Simulation summary

Formula, System, Method, Remark, Result
monoclinic ZrO₂(001) hydroxylated to 7.5 bridged OH groups/nm², "C atom (in C6H16HfN2; bonded to 3 H and N; one of 2 alike) of the adsorbed product of the step O-H* + O-Hf(NEtMe)3* → (O)2Hf(NEtMe)2* + HNEtMe (earlier: Hf(NEtMe)4 binds at O-H and loses NEtMe as HNEtMe), θ = 0.93 nm⁻²", PBEsol ΔSCF on r2SCAN+rVV10 geometries, "its lab check passed, but had no case like this; the product may have lower forms", "C 1s binding energy (referenced to the vacuum level of the adsorbate-free surface, calibrated to one measured line) 290.63 eV"
clean Ge(100)-p(2×2) surface with asymmetric dimers, "C atom (bonded to 3 H and C; one of 2 alike) of intact adsorbed acetone, θ = 0.78 nm⁻²", HSE06 ΔSCF on r2SCAN+rVV10 geometries, -, "C 1s binding energy (referenced to the vacuum level of the adsorbate-free surface, calibrated to one measured line) 289.07 eV"
am-Al₂O₃ with a surface OH concentration of 7.2 per nm², "C atom (in a molecule with no bond to the surface; bonded to 3 H and Hf; one of 2 alike) of intact adsorbed HfCp2Me2, θ = 0.90 nm⁻²", r2SCAN ΔSCF on r2SCAN+rVV10 geometries, "its lab check passed, but had no case like this; one small patch, and a learned potential made the glass; the surface is metastable, as it has a lower form", "C 1s binding energy (referenced to the vacuum level of the adsorbate-free surface, calibrated to one measured line) 287.81 eV"
hydroxyl-covered monoclinic HfO₂(1̄11) with OH densities of 2.3 nm⁻² (terminal) and 2.3 nm⁻² (bridging), "C atom (bonded to 3 H and Si; one of 3 alike) of intact adsorbed SiMe3(OH), θ = 0.76 nm⁻²", r2SCAN ΔSCF on r2SCAN+rVV10 geometries, "its lab check passed, but had no case like this", "C 1s binding energy (referenced to the vacuum level of the adsorbate-free surface, calibrated to one measured line) 289.38 eV"
beta-Si₃N₄ (101̄0) (clean surface), "C atom (in C5H7O2; bonded to 3 H and C; one of 2 alike) of reacted acetylacetone (enol) (split into C5H7O2 (on Si) and H (on N)), θ = 0.76 nm⁻²", PBEsol ΔSCF on r2SCAN+rVV10 geometries, "its lab check passed, but had no case like this; other products may be lower; less sure, as electrons probably drifted into a level that the hole pulls down", "C 1s binding energy (referenced to the vacuum level of the adsorbate-free surface, calibrated to one measured line) 290.99 eV"
uncovered (111) face of aluminum, "C atom (bonded to 3 H and N; one of 4 alike) of intact adsorbed SiMe2(NMe2)2, θ = 0.91 nm⁻²", r2SCAN ΔSCF on r2SCAN+rVV10 geometries, "its lab check passed, but had no case like this; the hole is probably overscreened in this small cell", BE(C 1s) relative to the Fermi edge with single-line experimental calibration 286.43 eV
uncovered (111) face of platinum, "C atom (bonded to O and Mo; one of 3 alike) of intact adsorbed Mo(CO)6, θ = 0.94 nm⁻²", RPBE ΔSCF on r2SCAN+rVV10 geometries, "its lab check passed, but had no case like this; at best metastable, as a reacted form is lower", BE(C 1s) relative to the Fermi edge with single-line experimental calibration 285.62 eV
uncovered (110) face of tantalum, "C atom (in C2H5Ga; bonded to 2 H, C and Ga) of reacted GaEt3 (split into C2H5Ga (on Ta), C2H5 (on Ta), C2H4 (on Ta) and H (on Ta)), θ = 0.81 nm⁻²", RPBE ΔSCF on r2SCAN+rVV10 geometries, "its lab check passed, but had no case like this; other products may be lower; a charge-transfer final state, so the main line may lie higher", BE(C 1s) relative to the Fermi edge with single-line experimental calibration 283.93 eV
pristine RuAl (110) facet, "C atom (bonded to H and 2 C, and to Ru of the surface; one of 4 alike) of intact adsorbed (benzene)(1,3-cyclohexadiene)ruthenium, θ = 1.00 nm⁻²", PBEsol ΔSCF on r2SCAN+rVV10 geometries, "its lab check passed, but had no case like this; partly dissociated, with a bond stretched by over 18%; at best metastable, as a reacted form is lower", BE(C 1s) relative to the Fermi edge with single-line experimental calibration 284.08 eV
pristine Cu₂O (111) facet, "C atom (in C4H10Al; bonded to 2 H, C and Al; one of 2 alike) of reacted AlEt3 (split into C4H10Al (on Cu and O) and C2H5O (with O from the slab, with no bond to the surface)), θ = 0.81 nm⁻²", r2SCAN ΔSCF on r2SCAN+rVV10 geometries, "its lab check passed, but had no case like this; another termination may be more stable; the surface is metastable, as it has a lower form; other products may be lower", "C 1s binding energy (referenced to the vacuum level of the adsorbate-free surface, calibrated to one measured line) 289.05 eV"
"hydroxylated anatase TiO2(001), with 4.7 terminal OH per nm²", "C atom (in C5H5Mg; bonded to H, 2 C and Mg; one of 5 alike) of the adsorbed product of the step O-H* + MgCp2 → O-Mg(C5H5)* + CpH, coverage 0.78 per nm²", r2SCAN ΔSCF on r2SCAN+rVV10 geometries, "its lab check passed, but had no case like this; the real surface's full reconstruction is left out; the product may have lower forms", "C 1s binding energy (referenced to the vacuum level of the adsorbate-free surface, calibrated to one measured line) 288.68 eV"
uncovered (0001) face of cobalt, "C atom (in CH3Zn; bonded to 3 H and Zn) of reacted ZnMe2 (split into CH3Zn (on Co) and CH3 (on Co)), θ = 1.19 nm⁻²", PBEsol ΔSCF on r2SCAN+rVV10 geometries, "its lab check passed, but had no case like this; other products may be lower; the hole is probably overscreened in this small cell; a charge-transfer final state, so the main line may lie higher", BE(C 1s) relative to the Fermi edge with single-line experimental calibration 283.14 eV
(101)-oriented α-cristobalite SiO₂ with a single-silanol surface concentration of 4.9 × 10¹⁴ cm⁻², "C atom (bonded to H, O and 2 C) of intact adsorbed GaMe2(OiPr), θ = 0.61 nm⁻²", HSE06 ΔSCF on r2SCAN+rVV10 geometries, "its lab check passed, but had no case like this", "C 1s binding energy (referenced to the vacuum level of the adsorbate-free surface, calibrated to one measured line) 291.89 eV"
pristine MgO (100) facet, "C atom (bonded to 3 H and C; one of 4 alike) of intact adsorbed SiH2(NEt2)2, θ = 0.57 nm⁻²", HSE06 ΔSCF on r2SCAN+rVV10 geometries, "its lab check passed, but had no case like this", "C 1s binding energy (referenced to the vacuum level of the adsorbate-free surface, calibrated to one measured line) 289.49 eV"
uncovered (110) face of tungsten, "C atom (bonded to H and 2 C, and to 2 W of the surface) of intact adsorbed benzaldehyde, θ = 0.88 nm⁻²", PBEsol ΔSCF on r2SCAN+rVV10 geometries, "its lab check passed, but had no case like this", BE(C 1s) relative to the Fermi edge with single-line experimental calibration 284.75 eV
AlN(0001) with 3/4 ML of F (1 ML = one per top-layer Al atom), "C atom (bonded to 3 H and Al) of intact adsorbed AlMe3, θ = 1.00 nm⁻²", HSE06 ΔSCF on r2SCAN+rVV10 geometries, "its lab check passed, but had no case like this; the slab has an unscreened polarization field; the slab's own field lowers the top's lines by roughly 0.55 eV against the substrate's; a bond of the surface opens", "C 1s binding energy (referenced to the vacuum level of the adsorbate-free surface, calibrated to one measured line) 289.28 eV"
uncovered (0001) face of ruthenium, "C atom (in C14H18Ru; bonded to H and 2 C, and to Ru of the surface; C-C 1.44 Å, C-surface Ru 2.26 Å; one of 2 alike) of reacted Ru(EtCp)2 (rearranged), θ = 0.99 nm⁻²", r2SCAN ΔSCF on r2SCAN+rVV10 geometries, "its lab check passed, but had no case like this; other products may be lower", BE(C 1s) relative to the Fermi edge with single-line experimental calibration 284.14 eV
bare TiN(100), "C atom (in C2H6N; bonded to 3 H and N; C-N 1.46 Å; one of 3 alike) of the adsorbed product of the step Hf(NMe2)3* → Hf(NMe2)2* + NMe2* (earlier: Hf(NMe2)4 dissociates at its bond to NMe2), coverage 0.86 per nm²", r2SCAN ΔSCF on r2SCAN+rVV10 geometries, "its lab check passed, but had no case like this; the program warned about the relaxation's electronic state; the product may have lower forms", BE(C 1s) relative to the Fermi edge with single-line experimental calibration 285.83 eV
uncovered (111) face of palladium, "C atom (in C6H18N3Ti; bonded to 3 H and N; one of 6 alike) of the adsorbed product of the step Ti(NMe2)4 → Ti(NMe2)3* + NMe2*, θ = 0.95 nm⁻²", RPBE ΔSCF on r2SCAN+rVV10 geometries, "its lab check passed, but had no case like this; the product may have lower forms", BE(C 1s) relative to the Fermi edge with single-line experimental calibration 285.24 eV
hydroxylated β-Ga₂O₃(010) at a terminal OH coverage of 5.8 nm⁻² and a bridging OH coverage of 5.8 nm⁻², "C atom (in C6H18N3Ti; bonded to 3 H and N; one of 6 alike) of the adsorbed product of the step O-H* + Ti(NMe2)4 → O-Ti(NMe2)3* + HNMe2, θ = 0.73 nm⁻²", PBEsol ΔSCF on r2SCAN+rVV10 geometries, "its lab check passed, but had no case like this; the product may have lower forms", "C 1s binding energy (referenced to the vacuum level of the adsorbate-free surface, calibrated to one measured line) 290.46 eV"
uncovered (111) face of copper, "C atom (bonded to N and 3 C) of intact adsorbed tBuNHNH2, θ = 1.14 nm⁻²", PBEsol ΔSCF on r2SCAN+rVV10 geometries, "its lab check passed, but had no case like this; the hole is probably overscreened in this small cell", BE(C 1s) relative to the Fermi edge with single-line experimental calibration 286.90 eV
uncovered (110) face of molybdenum, "C atom (bonded to H and 2 C, and to 3 Mo of the surface) of intact adsorbed Ru(EtCp)2, θ = 0.89 nm⁻²", r2SCAN ΔSCF on r2SCAN+rVV10 geometries, "its lab check passed, but had no case like this; partly dissociated, with a bond stretched by over 18%", BE(C 1s) relative to the Fermi edge with single-line experimental calibration 284.44 eV
Si(100)-(2×1):H with H–Si–Si–H dimers, "C atom (in C2HCoO2; bonded to O and Co; one of 2 alike) of the adsorbed product of the step Si-H* + CoCp(CO)2 → Si-Co(CO)2* + CpH, θ = 0.85 nm⁻²", HSE06 ΔSCF on r2SCAN+rVV10 geometries, "its lab check passed, but had no case like this; the product may have lower forms; less sure, as electrons probably drifted into a level that the hole pulls down", "C 1s binding energy (referenced to the vacuum level of the adsorbate-free surface, calibrated to one measured line) 291.33 eV"
am-InGaZnO₄ with a surface OH concentration of 6.9 per nm², "C atom (in C8H19N2Ta; bonded to N and 3 C) of the adsorbed product of the step O-H* + O-Ta(NtBu)(NEt2)2* → (O)2Ta(NtBu)(NEt2)* + HNEt2 (earlier: Ta(NtBu)(NEt2)3 binds at O-H and loses NEt2 as HNEt2), θ = 0.86 nm⁻²", PBEsol ΔSCF on r2SCAN+rVV10 geometries, "its lab check passed, but had no case like this; one small patch, and a learned potential made the glass; the surface is metastable, as it has a lower form; the product may have lower forms", "C 1s binding energy (referenced to the vacuum level of the adsorbate-free surface, calibrated to one measured line) 290.14 eV"
"NiSi(010) (clean surface, Pnma indexing, b = shortest axis)", "C atom (bonded to 3 H and B, and to Si of the surface) of intact adsorbed BMe3, θ = 0.89 nm⁻²", RPBE ΔSCF on r2SCAN+rVV10 geometries, "its lab check passed, but had no case like this; the thin slab distorts; the surface is metastable, as it has a lower form", BE(C 1s) relative to the Fermi edge with single-line experimental calibration 284.40 eV
bare GaN(10-10), "C atom (in C5HF6O2; bonded to 3 F and C; C-F 1.31 to 1.47 Å, C-C 1.50 Å) of reacted hexafluoroacetylacetone (enol) (split into C5HF6O2 (on Ga and N) and H (on N)), coverage 1.01 per nm²", r2SCAN ΔSCF on r2SCAN+rVV10 geometries, "its lab check passed, but had no case like this; other products may be lower; less sure, as electrons probably drifted into a level that the hole pulls down", "C 1s binding energy (referenced to the vacuum level of the adsorbate-free surface, calibrated to one measured line) 297.39 eV"
"Si0.5Ge0.5(100)-(2×1), with one Cl on each dimer atom", "C atom (in C5H5; bonded to H and 2 C; one of 3 alike) of reacted MgCp2 (turned into C10H10ClMg (with Cl from the slab, on Cl and Si)), coverage 0.82 per nm²", HSE06 ΔSCF on r2SCAN+rVV10 geometries, "its lab check passed, but had no case like this; one random arrangement of the alloy; other products may be lower; less sure, as electrons probably drifted into a level that the hole pulls down", "C 1s binding energy (referenced to the vacuum level of the adsorbate-free surface, calibrated to one measured line) 289.82 eV"
clean wz-ZnO(101̄0) surface, "C atom (in CH3Al; bonded to 3 H and Al) of the adsorbed product of the step AlMe2* → AlMe* + Me* (earlier: AlMe3 monomer dissociates at its bond to Me), θ = 0.75 nm⁻²", r2SCAN ΔSCF on r2SCAN+rVV10 geometries, "its lab check passed, but had no case like this; the product may have lower forms", "C 1s binding energy (referenced to the vacuum level of the adsorbate-free surface, calibrated to one measured line) 288.83 eV"
amorphous Ta2O5 with 4.7 OH per nm², "C atom (in C7H12HfNO; bonded to 3 H and N; one of 2 alike) of the adsorbed product of the step O-Hf(C5H5)(NMe2)2* + H2O → O-Hf(C5H5)(NMe2)(OH)* + HNMe2 (earlier: HfCp(NMe2)3 binds at O-H and loses NMe2 as HNMe2), coverage 0.79 per nm²", r2SCAN ΔSCF on r2SCAN+rVV10 geometries, "its lab check passed, but had no case like this; one small patch, and a learned potential made the glass; the surface is metastable, as it has a lower form; the product may have lower forms", "C 1s binding energy (referenced to the vacuum level of the adsorbate-free surface, calibrated to one measured line) 290.20 eV"
bare hexagonal La₂O₃(0001) surface, "C atom (bonded to 3 H and Si; one of 6 alike) of intact adsorbed SiMe3(NHSiMe3), θ = 0.83 nm⁻²", HSE06 ΔSCF on r2SCAN+rVV10 geometries, "its lab check passed, but had no case like this; a little less sure, as it converged slowly", "C 1s binding energy (referenced to the vacuum level of the adsorbate-free surface, calibrated to one measured line) 289.20 eV"